Relaxed structures from a DFT study of the reaction O-H* + Ta(NMe2)5 → O-Ta(NMe2)4* + HNMe2 (first ligand exchange) on Ge(100)-(2×1), with one OH and one H on each dimer, and every OH on the same side of the row

They can include metastable forms and reference structures, such as a clean host or a free molecule. Learned potentials proposed many of the starting structures, and made any amorphous part.

A slab (C10Ge56H54N5O4Ta), relaxed in r2SCAN+rVV10 with the first 32 atoms held:
130
Lattice="11.3135 0 0 0 11.3135 0 0 0 30" pbc="T T F"
H 3.679 0.85 6.012
H 9.329 0.845 6
H 4.81 1.982 6.005
H 10.466 1.981 6.005
H 0.845 3.673 6
H 6.507 3.678 6.011
H 1.98 4.81 6.005
H 7.639 4.811 6.005
H 3.673 6.502 6
H 9.335 6.507 6.012
H 4.809 7.637 6.005
H 10.467 7.639 6.005
H 0.85 9.335 6.012
H 6.502 9.33 6
H 1.982 10.467 6.005
H 7.637 10.466 6.005
Ge 2.828 0 6.94
Ge 8.485 0 6.94
Ge 0 2.828 6.94
Ge 5.657 2.828 6.94
Ge 2.828 5.657 6.94
Ge 8.485 5.657 6.94
Ge 0 8.485 6.94
Ge 5.657 8.485 6.94
Ge 1.414 1.414 8.354
Ge 7.071 1.414 8.354
Ge 4.243 4.243 8.354
Ge 9.899 4.243 8.354
Ge 1.414 7.071 8.354
Ge 7.071 7.071 8.354
Ge 4.243 9.899 8.354
Ge 9.899 9.899 8.354
Ge 11.29 0.018 9.761
Ge 8.503 2.804 9.761
Ge 2.808 2.851 9.758
Ge 0.02 5.643 9.759
Ge 5.634 5.679 9.759
Ge 2.842 8.465 9.763
Ge 8.467 8.508 9.761
Ge 5.684 11.293 9.758
Ge 4.251 1.417 11.082
Ge 7.067 4.241 11.088
Ge 9.906 7.082 11.097
Ge 1.401 9.893 11.1
Ge 1.411 4.245 11.243
Ge 4.243 7.073 11.248
Ge 9.89 1.401 11.253
Ge 7.081 9.904 11.253
Ge 8.499 5.646 12.443
Ge 2.847 11.301 12.433
Ge 5.663 2.823 12.463
Ge 11.302 8.491 12.499
Ge 11.306 2.824 12.685
Ge 2.821 5.662 12.698
Ge 5.663 8.492 12.695
Ge 8.485 11.306 12.739
Ge 1.491 1.335 13.949
Ge 6.997 1.492 14.029
Ge 4.303 4.176 13.995
Ge 9.827 4.304 13.998
Ge 7.16 7.002 13.977
Ge 1.354 7.146 14.022
Ge 4.18 9.973 13.998
Ge 9.977 9.841 14.088
Ge 3.339 2.295 15.222
Ge 6.198 5.133 15.211
Ge 5.117 0.531 15.256
Ge 7.97 3.356 15.275
Ge 10.829 6.129 15.272
Ge 9.039 7.902 15.278
Ge 2.345 8.999 15.273
Ge 0.594 10.805 15.269
H 9.059 0.585 16.528
H 7.947 10.514 16.648
H 5.436 0.18 16.713
H 8.328 3.034 16.733
H 11.205 5.709 16.699
H 2.761 8.635 16.705
O 0.315 0.135 16.901
O 2.892 2.812 16.886
O 5.801 5.748 16.862
O 8.435 8.222 16.988
H 7.79 7.534 17.224
C 8.451 11.293 17.221
H 2.233 2.21 17.256
H 5.233 5.135 17.343
H 11.176 8.942 17.363
H 10.88 10.99 17.368
H 5.315 9.317 17.514
H 7.677 0.654 17.617
H 0.771 7.547 17.967
H 8.016 5.308 18.112
H 5.883 7.769 18.156
H 9.581 6.135 18.28
C 0.294 8.495 18.26
N 9.268 10.716 18.276
C 5.605 8.783 18.434
H 10.19 1.294 18.546
H 1.098 9.163 18.608
H 5.802 0.052 18.75
C 8.683 5.833 18.816
C 9.759 0.479 19.142
H 4.7 8.728 19.06
N 6.68 9.469 19.118
N 10.593 8.281 19.26
Ta 8.656 8.943 19.294
N 8.033 6.98 19.417
H 8.974 5.095 19.579
H 6.213 5.913 19.634
C 6.2 10.762 19.576
H 10.545 0.113 19.804
H 8.964 0.918 19.766
H 0.084 6.406 19.825
H 6.994 0.017 20.06
C 6.914 6.528 20.221
C 11.089 7.363 20.27
H 5.377 10.641 20.297
H 6.358 7.369 20.631
H 0.66 7.775 20.779
H 10.324 7.16 21.02
H 7.262 5.905 21.058
N 8.735 9.509 21.2
H 10.818 9.822 21.262
H 6.691 9.26 21.638
C 9.95 9.873 21.914
C 7.621 9.518 22.135
H 9.871 10.895 22.31
H 7.506 10.509 22.597
H 10.116 9.203 22.768
H 7.795 8.799 22.947

A slab (C10Ge56H54N5O4Ta), relaxed in r2SCAN+rVV10 with the first 32 atoms held:
130
Lattice="11.3135 0 0 0 11.3135 0 0 0 30" pbc="T T F"
H 3.679 0.85 6.012
H 9.329 0.845 6
H 4.81 1.982 6.005
H 10.466 1.981 6.005
H 0.845 3.673 6
H 6.507 3.678 6.011
H 1.98 4.81 6.005
H 7.639 4.811 6.005
H 3.673 6.502 6
H 9.335 6.507 6.012
H 4.809 7.637 6.005
H 10.467 7.639 6.005
H 0.85 9.335 6.012
H 6.502 9.33 6
H 1.982 10.467 6.005
H 7.637 10.466 6.005
Ge 2.828 0 6.94
Ge 8.485 0 6.94
Ge 0 2.828 6.94
Ge 5.657 2.828 6.94
Ge 2.828 5.657 6.94
Ge 8.485 5.657 6.94
Ge 0 8.485 6.94
Ge 5.657 8.485 6.94
Ge 1.414 1.414 8.354
Ge 7.071 1.414 8.354
Ge 4.243 4.243 8.354
Ge 9.899 4.243 8.354
Ge 1.414 7.071 8.354
Ge 7.071 7.071 8.354
Ge 4.243 9.899 8.354
Ge 9.899 9.899 8.354
Ge 11.294 0.019 9.762
Ge 8.511 2.808 9.757
Ge 2.804 2.852 9.756
Ge 0.002 5.652 9.767
Ge 5.634 5.681 9.76
Ge 2.845 8.47 9.764
Ge 8.468 8.501 9.765
Ge 5.693 11.273 9.751
Ge 4.252 1.397 11.049
Ge 7.087 4.257 11.08
Ge 9.888 7.082 11.132
Ge 1.407 9.898 11.104
Ge 1.4 4.254 11.236
Ge 9.898 1.408 11.25
Ge 4.243 7.08 11.251
Ge 7.08 9.883 11.263
Ge 2.853 0.001 12.437
Ge 5.689 2.791 12.389
Ge 8.459 5.667 12.505
Ge 11.312 8.498 12.506
Ge 11.302 2.843 12.692
Ge 2.807 5.672 12.685
Ge 5.664 8.472 12.731
Ge 8.5 11.295 12.717
Ge 4.323 4.144 13.869
Ge 1.499 1.36 13.957
Ge 7.008 1.479 13.98
Ge 9.815 4.313 14.023
Ge 1.341 7.146 14.047
Ge 4.172 9.969 14.005
Ge 7.111 6.983 14.104
Ge 9.973 9.836 14.088
Ge 5.147 0.522 15.236
Ge 3.402 2.317 15.175
Ge 6.119 5.03 15.244
Ge 7.96 3.318 15.27
Ge 10.811 6.14 15.314
Ge 9.033 7.925 15.336
Ge 2.34 9.001 15.298
Ge 0.616 10.807 15.251
H 5.498 0.198 16.696
H 8.319 2.905 16.707
H 11.222 5.705 16.726
H 2.72 8.674 16.747
O 3.162 3.037 16.819
O 0.503 0.103 16.947
O 5.422 5.266 16.881
H 4.7 4.631 17.016
O 8.564 8.423 17.022
H 7.746 8.947 17.014
H 11.082 0.719 17.054
H 5.374 8.891 17.096
H 9.192 0.141 17.367
H 2.814 2.394 17.448
H 6.203 7.386 17.573
H 0.392 7.757 17.638
H 7.869 5.304 17.694
H 10.874 9.324 17.796
H 7.533 11.048 17.812
C 5.704 8.273 17.956
C 8.491 0.061 18.22
H 9.487 5.862 18.182
C 0.018 8.511 18.355
H 4.78 7.935 18.451
H 8.36 1.079 18.62
C 8.522 5.524 18.555
H 5.319 10.73 18.709
H 0.911 8.915 18.859
N 6.558 9.011 18.859
H 8.664 4.568 19.084
H 5.997 5.695 19.214
N 8.962 10.46 19.226
H 10.935 11.248 19.244
N 10.402 7.939 19.293
H 0.189 6.133 19.402
N 7.937 6.526 19.409
C 5.809 10.094 19.465
Ta 8.451 8.491 19.557
C 10.104 11.025 19.927
C 6.696 6.033 19.989
C 11.044 6.892 20.058
H 5.008 9.706 20.114
H 6.455 10.732 20.067
H 9.827 0.649 20.431
H 6.894 5.175 20.649
H 6.211 6.812 20.579
H 10.332 6.384 20.708
H 0.54 7.298 20.685
H 10.474 10.329 20.681
N 8.264 8.615 21.531
H 8.022 10.704 21.611
H 8.481 6.558 21.917
C 8.052 9.844 22.277
C 8.364 7.496 22.453
H 7.109 9.803 22.837
H 8.859 10.001 23.006
H 7.464 7.427 23.08
H 9.223 7.622 23.127

A slab (C10Ge56H54N5O4Ta), relaxed in r2SCAN+rVV10 with the first 32 atoms held:
130
Lattice="11.3135 0 0 0 11.3135 0 0 0 30" pbc="T T F"
H 3.679 0.85 6.012
H 9.329 0.845 6
H 4.81 1.982 6.005
H 10.466 1.981 6.005
H 0.845 3.673 6
H 6.507 3.678 6.011
H 1.98 4.81 6.005
H 7.639 4.811 6.005
H 3.673 6.502 6
H 9.335 6.507 6.012
H 4.809 7.637 6.005
H 10.467 7.639 6.005
H 0.85 9.335 6.012
H 6.502 9.33 6
H 1.982 10.467 6.005
H 7.637 10.466 6.005
Ge 2.828 0 6.94
Ge 8.485 0 6.94
Ge 0 2.828 6.94
Ge 5.657 2.828 6.94
Ge 2.828 5.657 6.94
Ge 8.485 5.657 6.94
Ge 0 8.485 6.94
Ge 5.657 8.485 6.94
Ge 1.414 1.414 8.354
Ge 7.071 1.414 8.354
Ge 4.243 4.243 8.354
Ge 9.899 4.243 8.354
Ge 1.414 7.071 8.354
Ge 7.071 7.071 8.354
Ge 4.243 9.899 8.354
Ge 9.899 9.899 8.354
Ge 11.297 0.02 9.766
Ge 2.804 2.848 9.762
Ge 8.523 2.799 9.75
Ge 0.016 5.633 9.761
Ge 5.633 5.682 9.758
Ge 2.841 8.481 9.763
Ge 8.464 8.506 9.76
Ge 5.67 11.29 9.762
Ge 4.225 1.402 11.096
Ge 7.091 4.24 11.056
Ge 9.899 7.072 11.093
Ge 1.417 9.916 11.119
Ge 4.232 7.084 11.239
Ge 7.072 9.901 11.249
Ge 9.912 1.415 11.26
Ge 1.401 4.23 11.253
Ge 5.701 2.801 12.399
Ge 8.489 5.639 12.447
Ge 2.811 0.024 12.523
Ge 0.014 8.47 12.466
Ge 8.495 -0.001 12.703
Ge 0.002 2.822 12.748
Ge 2.812 5.664 12.677
Ge 5.643 8.497 12.698
Ge 4.344 4.167 13.873
Ge 7.01 1.486 13.998
Ge 9.819 4.32 14.025
Ge 7.12 6.983 13.965
Ge 1.34 7.13 14.029
Ge 9.982 9.822 14.001
Ge 4.176 9.981 14.034
Ge 1.474 1.36 14.133
Ge 3.451 2.366 15.225
Ge 6.157 5.108 15.204
Ge 8.987 7.942 15.203
Ge 5.169 0.525 15.283
Ge 7.946 3.356 15.258
Ge 10.782 6.175 15.295
Ge 2.345 8.965 15.295
Ge 0.535 10.719 15.33
H 5.576 0.181 16.723
H 8.273 3.012 16.718
H 11.127 5.808 16.746
H 2.75 8.541 16.711
O 3.333 3.256 16.793
O 8.432 8.521 16.818
O 5.662 5.584 16.862
H 10.826 2.779 16.957
O 11.271 11.05 17.027
H 4.955 4.994 17.162
H 7.792 7.909 17.202
H 10.394 10.656 17.154
H 1.01 1.949 17.373
H 2.719 2.857 17.42
H 7.998 10.892 17.631
H 3.248 0.335 17.711
H 8.91 1.101 17.797
C 0.236 2.605 17.776
H 0.725 8.132 17.876
H 0.674 3.59 18.013
H 10.39 8.761 18.094
C 8.417 0.301 18.349
H 2.542 10.135 18.31
C 11.28 8.427 18.623
C 2.962 11.089 18.623
H 9.202 3.206 18.799
H 7.563 0.738 18.891
N 10.947 2.001 18.929
H 3.126 2.302 19.132
H 11.01 7.506 19.164
H 8.304 9.132 19.212
H 3.9 10.9 19.169
N 9.352 10.975 19.254
N 2.007 0.51 19.411
C 9.972 2.89 19.521
N 0.461 9.432 19.53
Ta 0.005 0.114 19.646
H 2.285 8.381 19.805
C 2.596 1.735 19.913
H 10.451 3.809 19.895
C 8.698 9.864 19.928
H 1.835 2.381 20.353
H 9.462 2.413 20.358
C 1.478 8.855 20.388
H 7.846 10.223 20.525
H 9.393 9.356 20.597
H 3.355 1.524 20.682
H 1.049 8.073 21.032
H 1.934 9.609 21.028
N 11.176 0.398 21.604
H 9.08 0.581 21.648
H 1.923 0.276 22.012
C 9.93 0.589 22.327
C 0.978 0.407 22.533
H 9.936 1.547 22.866
H 1.018 1.355 23.086
H 9.784 11.109 23.073
H 0.877 10.914 23.273

A slab (C10Ge56H54N5O4Ta), relaxed in r2SCAN+rVV10 with the first 32 atoms held:
130
Lattice="11.3135 0 0 0 11.3135 0 0 0 30" pbc="T T F"
H 3.678 0.85 6.012
H 9.329 0.845 6
H 4.81 1.982 6.005
H 10.466 1.981 6.005
H 0.845 3.673 6
H 6.507 3.678 6.011
H 1.98 4.81 6.005
H 7.639 4.81 6.005
H 3.673 6.502 6
H 9.335 6.507 6.012
H 4.809 7.638 6.005
H 10.467 7.639 6.005
H 0.85 9.335 6.012
H 6.502 9.33 6
H 1.982 10.467 6.005
H 7.637 10.466 6.005
Ge 2.828 0 6.94
Ge 8.485 0 6.94
Ge 0 2.828 6.94
Ge 5.657 2.828 6.94
Ge 2.828 5.657 6.94
Ge 8.485 5.657 6.94
Ge 0 8.485 6.94
Ge 5.657 8.485 6.94
Ge 1.414 1.414 8.354
Ge 7.071 1.414 8.354
Ge 4.243 4.243 8.354
Ge 9.899 4.243 8.354
Ge 1.414 7.071 8.354
Ge 7.071 7.071 8.354
Ge 4.243 9.899 8.354
Ge 9.899 9.899 8.354
Ge 11.296 0.021 9.761
Ge 2.805 2.848 9.761
Ge 8.511 2.801 9.758
Ge 0.024 5.634 9.76
Ge 5.636 5.678 9.757
Ge 2.842 8.47 9.763
Ge 8.464 8.507 9.758
Ge 5.672 11.299 9.763
Ge 4.232 1.415 11.102
Ge 7.072 4.236 11.077
Ge 9.906 7.075 11.084
Ge 1.413 9.909 11.105
Ge 4.233 7.066 11.241
Ge 7.075 9.908 11.244
Ge 9.912 1.414 11.255
Ge 1.408 4.231 11.255
Ge 8.511 5.632 12.431
Ge 2.827 0.001 12.49
Ge 5.659 2.832 12.453
Ge 11.311 8.487 12.466
Ge 8.496 0.004 12.705
Ge 0.007 2.817 12.735
Ge 2.82 5.649 12.7
Ge 5.649 8.492 12.676
Ge 7.146 6.995 13.923
Ge 7.008 1.492 13.99
Ge 4.305 4.166 14.004
Ge 9.832 4.315 14.025
Ge 1.337 7.137 14.001
Ge 9.972 9.832 14.03
Ge 4.186 9.965 14.014
Ge 1.503 1.347 14.071
Ge 7.941 3.366 15.248
Ge 6.195 5.157 15.2
Ge 8.992 7.925 15.216
Ge 5.191 0.494 15.265
Ge 3.419 2.289 15.3
Ge 10.796 6.184 15.274
Ge 2.347 8.958 15.274
Ge 0.566 10.746 15.287
H 5.644 0.105 16.678
H 8.242 3.044 16.716
H 11.161 5.867 16.73
H 2.733 8.538 16.699
O 3.098 2.895 16.944
O 5.873 5.806 16.852
O 8.449 8.373 16.874
O 0.02 11.167 16.982
H 0.642 2.609 17.211
H 7.749 7.775 17.167
H 10.522 10.672 17.197
H 10.449 3.533 17.268
H 8.126 10.889 17.29
H 9.052 1.096 17.368
H 5.293 5.222 17.354
H 2.583 2.261 17.496
H 2.524 10.607 17.735
H 3.779 0.551 17.806
C 11.282 3.146 17.874
C 8.536 0.344 17.966
H 0.795 8.196 18.108
H 0.505 4.023 18.268
H 10.451 8.821 18.275
C 3.002 0.029 18.382
H 7.673 0.829 18.449
H 8.851 3.126 18.834
C 0.046 8.577 18.823
N 2.02 0.957 18.909
N 10.793 2.287 18.925
N 9.437 11.081 18.945
H 8.218 9.362 19.148
H 3.535 10.793 19.172
Ta 0.05 0.386 19.4
H 3.581 2.308 19.396
H 11.125 7.74 19.499
C 9.639 2.895 19.564
N 0.554 9.717 19.555
C 2.669 1.881 19.836
H 2.461 8.819 19.781
C 8.715 10.124 19.763
H 9.911 3.845 20.048
H 2.003 2.71 20.078
H 9.217 2.234 20.322
C 1.671 9.291 20.382
H 7.936 10.629 20.355
H 9.385 9.615 20.455
H 2.962 1.391 20.779
H 2.107 10.135 20.919
H 1.347 8.544 21.123
H 0.273 2.747 21.336
N 11.311 0.657 21.369
H 10.969 9.961 21.898
C 0.118 1.94 22.046
C 11.056 10.938 22.363
H 10.525 2.159 22.628
H 0.961 1.927 22.748
H 10.126 11.149 22.907
H 0.553 10.903 23.104

A slab (Ge56H24O4), relaxed in r2SCAN+rVV10 with the first 32 atoms held:
84
Lattice="11.3135 0 0 0 11.3135 0 0 0 30" pbc="T T F"
H 3.678 0.85 6.012
H 9.329 0.845 6
H 4.81 1.982 6.005
H 10.466 1.981 6.005
H 0.845 3.673 6
H 6.507 3.678 6.011
H 1.98 4.81 6.005
H 7.639 4.81 6.005
H 3.673 6.502 6
H 9.335 6.507 6.012
H 4.809 7.638 6.005
H 10.467 7.639 6.005
H 0.85 9.335 6.012
H 6.502 9.33 6
H 1.982 10.467 6.005
H 7.637 10.466 6.005
Ge 2.828 0 6.94
Ge 8.485 0 6.94
Ge 0 2.828 6.94
Ge 5.657 2.828 6.94
Ge 2.828 5.657 6.94
Ge 8.485 5.657 6.94
Ge 0 8.485 6.94
Ge 5.657 8.485 6.94
Ge 1.414 1.414 8.354
Ge 7.071 1.414 8.354
Ge 4.243 4.243 8.354
Ge 9.899 4.243 8.354
Ge 1.414 7.071 8.354
Ge 7.071 7.071 8.354
Ge 4.243 9.899 8.354
Ge 9.899 9.899 8.354
Ge 11.292 0.021 9.76
Ge 2.807 2.849 9.76
Ge 8.505 2.81 9.759
Ge 0.019 5.635 9.759
Ge 5.636 5.679 9.76
Ge 2.849 8.466 9.759
Ge 8.463 8.506 9.76
Ge 5.675 11.293 9.76
Ge 4.238 1.41 11.092
Ge 7.07 4.243 11.091
Ge 9.895 7.067 11.089
Ge 1.414 9.9 11.09
Ge 9.9 1.417 11.248
Ge 1.415 4.244 11.248
Ge 4.245 7.075 11.249
Ge 7.069 9.9 11.249
Ge 0.008 8.471 12.449
Ge 5.665 2.815 12.453
Ge 8.486 5.652 12.463
Ge 2.829 11.307 12.466
Ge 8.484 0.004 12.699
Ge 0 2.832 12.706
Ge 2.829 5.661 12.7
Ge 5.656 8.489 12.71
Ge 1.484 1.346 14.012
Ge 7.002 1.484 14.013
Ge 4.318 4.167 13.985
Ge 9.829 4.316 14.013
Ge 7.143 7.001 14.011
Ge 1.345 7.141 14.011
Ge 9.973 9.822 13.979
Ge 4.171 9.973 14.018
Ge 3.368 2.294 15.245
Ge 6.189 5.105 15.24
Ge 9.029 7.948 15.244
Ge 0.525 10.761 15.237
Ge 5.146 0.516 15.276
Ge 7.978 3.338 15.273
Ge 10.806 6.169 15.273
Ge 2.316 8.996 15.274
H 5.507 0.156 16.726
H 8.342 2.97 16.72
H 11.175 5.8 16.718
H 2.669 8.632 16.725
O 2.807 2.706 16.903
O 5.569 5.467 16.892
O 8.473 8.368 16.902
O 11.207 11.11 16.888
H 3.402 3.337 17.324
H 9.064 9.01 17.312
H 0.493 0.362 17.388
H 6.161 6.057 17.371

A slab (C8Ge56H47N4O4Ta), relaxed in r2SCAN+rVV10 with the first 32 atoms held:
120
Lattice="11.3135 0 0 0 11.3135 0 0 0 30" pbc="T T F"
H 3.679 0.85 6.012
H 9.329 0.845 6
H 4.81 1.982 6.005
H 10.466 1.981 6.005
H 0.845 3.673 6
H 6.507 3.678 6.011
H 1.98 4.81 6.005
H 7.639 4.811 6.005
H 3.673 6.502 6
H 9.335 6.507 6.012
H 4.809 7.637 6.005
H 10.467 7.639 6.005
H 0.85 9.335 6.012
H 6.502 9.33 6
H 1.982 10.467 6.005
H 7.637 10.466 6.005
Ge 2.828 0 6.94
Ge 8.485 0 6.94
Ge 0 2.828 6.94
Ge 5.657 2.828 6.94
Ge 2.828 5.657 6.94
Ge 8.485 5.657 6.94
Ge 0 8.485 6.94
Ge 5.657 8.485 6.94
Ge 1.414 1.414 8.354
Ge 7.071 1.414 8.354
Ge 4.243 4.243 8.354
Ge 9.899 4.243 8.354
Ge 1.414 7.071 8.354
Ge 7.071 7.071 8.354
Ge 4.243 9.899 8.354
Ge 9.899 9.899 8.354
Ge 11.293 0.021 9.764
Ge 2.809 2.848 9.762
Ge 8.506 2.805 9.759
Ge 0.024 5.633 9.754
Ge 5.635 5.678 9.762
Ge 2.842 8.469 9.764
Ge 8.464 8.507 9.759
Ge 5.676 11.296 9.757
Ge 4.249 1.418 11.095
Ge 7.072 4.237 11.089
Ge 9.904 7.068 11.079
Ge 1.413 9.906 11.107
Ge 1.413 4.242 11.249
Ge 4.233 7.07 11.248
Ge 7.069 9.905 11.244
Ge 9.9 1.416 11.255
Ge 8.505 5.641 12.442
Ge 2.843 0.005 12.47
Ge 5.668 2.825 12.469
Ge 11.309 8.472 12.461
Ge 8.477 0.006 12.707
Ge 0 2.834 12.712
Ge 2.822 5.652 12.71
Ge 5.65 8.49 12.69
Ge 1.498 1.358 14.015
Ge 7.003 1.489 14.03
Ge 4.309 4.164 14.009
Ge 9.831 4.321 14.024
Ge 7.146 6.994 13.951
Ge 1.334 7.135 14.017
Ge 9.946 9.813 13.999
Ge 4.184 9.974 14.02
Ge 6.2 5.144 15.224
Ge 0.551 10.744 15.182
Ge 5.154 0.51 15.295
Ge 3.38 2.299 15.292
Ge 7.97 3.356 15.283
Ge 10.785 6.187 15.289
Ge 8.987 7.941 15.25
Ge 2.332 8.98 15.267
H 5.539 0.134 16.734
H 8.341 3.019 16.736
H 11.139 5.844 16.743
H 2.667 8.641 16.729
O 0.058 11.214 16.823
O 3.062 2.912 16.94
O 5.842 5.806 16.864
O 8.458 8.415 16.903
H 10.936 2.799 17.16
H 7.737 7.841 17.192
H 2.386 2.406 17.437
H 5.25 5.225 17.356
H 2.838 0.258 17.601
H 0.86 3.961 17.668
H 8.664 10.922 17.858
H 7.789 1.148 17.999
C 0.141 3.215 18.028
H 0.639 8.731 18.307
C 8.4 0.415 18.544
H 10.71 3.744 18.638
H 3.759 10.444 18.596
C 3.074 11.303 18.634
Ta 0.069 0.236 18.666
H 10.43 7.933 18.734
N 0.832 2.164 18.769
H 3.628 0.833 19.075
N 9.584 1.058 19.091
C 11.222 8.596 19.107
H 7.761 11.297 19.33
N 1.873 10.953 19.366
H 2.355 3.454 19.478
N 10.653 9.869 19.517
H 8.587 2.845 19.608
C 1.604 2.746 19.855
H 0.418 8.083 19.937
C 9.224 2.067 20.057
H 8.863 9.03 20.245
H 2.114 1.965 20.419
H 10.112 2.547 20.469
H 2.827 9.463 20.51
H 0.965 3.307 20.554
C 9.694 9.67 20.576
C 2.2 10.356 20.641
H 8.652 1.639 20.896
H 9.286 10.623 20.912
H 1.29 10.068 21.168
H 2.764 11.048 21.286
H 10.154 9.173 21.444

A slab (C8Ge56H47N4O4Ta), relaxed in r2SCAN+rVV10 with the first 32 atoms held:
120
Lattice="11.3135 0 0 0 11.3135 0 0 0 30" pbc="T T F"
H 3.679 0.85 6.012
H 9.329 0.845 6
H 4.81 1.982 6.005
H 10.466 1.981 6.005
H 0.845 3.673 6
H 6.507 3.678 6.011
H 1.98 4.81 6.005
H 7.639 4.811 6.005
H 3.673 6.502 6
H 9.335 6.507 6.012
H 4.809 7.637 6.005
H 10.467 7.639 6.005
H 0.85 9.335 6.012
H 6.502 9.33 6
H 1.982 10.467 6.005
H 7.637 10.466 6.005
Ge 2.828 0 6.94
Ge 8.485 0 6.94
Ge 0 2.828 6.94
Ge 5.657 2.828 6.94
Ge 2.828 5.657 6.94
Ge 8.485 5.657 6.94
Ge 0 8.485 6.94
Ge 5.657 8.485 6.94
Ge 1.414 1.414 8.354
Ge 7.071 1.414 8.354
Ge 4.243 4.243 8.354
Ge 9.899 4.243 8.354
Ge 1.414 7.071 8.354
Ge 7.071 7.071 8.354
Ge 4.243 9.899 8.354
Ge 9.899 9.899 8.354
Ge 11.292 0.023 9.762
Ge 2.807 2.85 9.759
Ge 8.502 2.818 9.764
Ge 0.015 5.633 9.754
Ge 5.638 5.677 9.766
Ge 2.854 8.465 9.763
Ge 8.463 8.506 9.759
Ge 5.679 11.288 9.753
Ge 4.253 1.415 11.078
Ge 7.074 4.253 11.112
Ge 9.884 7.054 11.085
Ge 1.419 9.902 11.091
Ge 9.897 1.423 11.248
Ge 1.41 4.246 11.242
Ge 7.065 9.896 11.248
Ge 4.248 7.071 11.259
Ge 0.009 8.451 12.427
Ge 2.847 0.007 12.45
Ge 5.672 2.808 12.46
Ge 8.476 5.673 12.501
Ge 8.474 0.007 12.69
Ge 11.304 2.848 12.705
Ge 2.826 5.648 12.701
Ge 5.668 8.481 12.725
Ge 9.955 9.797 13.93
Ge 1.504 1.373 13.984
Ge 7.006 1.482 14.032
Ge 4.317 4.155 13.984
Ge 9.827 4.329 14.036
Ge 1.338 7.13 14.006
Ge 4.182 9.982 14.007
Ge 7.143 7.017 14.083
Ge 0.545 10.748 15.098
Ge 2.327 8.99 15.243
Ge 5.147 0.508 15.293
Ge 3.378 2.299 15.276
Ge 7.968 3.35 15.289
Ge 6.165 5.106 15.276
Ge 10.803 6.187 15.3
Ge 9.037 7.988 15.311
H 5.509 0.125 16.737
H 8.342 2.994 16.736
H 11.2 5.814 16.736
H 2.65 8.664 16.709
O 11.271 11.22 16.718
O 3.025 2.899 16.932
O 5.639 5.519 16.94
O 8.523 8.505 16.942
H 10.855 2.703 17.17
H 4.941 4.915 17.224
H 2.364 2.363 17.409
H 9.199 9.002 17.438
H 8.489 11.17 17.449
H 2.735 0.153 17.69
H 0.732 3.857 17.789
H 0.53 8.55 17.973
H 7.587 1.233 18.094
C 0.015 3.08 18.081
C 8.236 0.391 18.367
Ta 11.225 0.104 18.568
H 10.492 7.572 18.576
H 10.546 3.559 18.687
H 3.577 10.277 18.684
C 2.903 11.144 18.722
N 0.691 2.004 18.797
C 11.182 8.388 18.828
N 9.428 0.881 19.036
H 7.642 11.022 18.993
H 3.436 0.644 19.238
N 10.441 9.6 19.157
N 1.654 10.78 19.361
H 2.234 3.236 19.564
H 0.491 8.041 19.665
H 8.476 2.584 19.833
C 1.45 2.547 19.908
H 8.734 8.579 19.878
C 9.098 1.736 20.152
C 9.485 9.309 20.21
H 1.918 1.746 20.48
H 8.974 10.216 20.526
H 10.004 2.132 20.615
H 0.808 3.121 20.594
H 2.522 9.29 20.577
C 1.878 10.177 20.655
H 8.531 1.199 20.928
H 9.983 8.876 21.091
H 0.931 9.878 21.106
H 2.377 10.872 21.349
